First-principles data

α-quartz SiO<sub>2</sub> (P3<sub>2</sub>21), defect pair of zirconium on the silicon site and interstitial oxygen, total magnetic moment 1 μB for q = -1 and 0 μB for q = -2, metastable configuration at q = -1 / DD-r2SCAN / transition level above valence band (-1/-2): 5.98 eV / transition level below conduction band (-1/-2): 4.60 eV
aqueous-phase scission of the germanium–silicon bond in GeH<sub>2</sub>(SiH<sub>3</sub>)-SiH<sub>3</sub> (a molecular model for SiGe) by the F⁻ ion, microsolvated by 2 additional H2O, c(etchant) = 1 mol/L, direct path without an adduct / LC-ωPBE-D3(BJ)/SMD//B3LYP-D4 (remark: this method missed its lab check; ωB97M-V's barriers for Ge and SiGe are far above those from measured etch rates) / Gibbs energy barrier at 25 °C (largest rise from the reactants or any minimum reached first): 172.4 kJ/mol / log10 of the Eyring rate per bond in s⁻¹ (25 °C, 1 mol/L of etchant): -17.4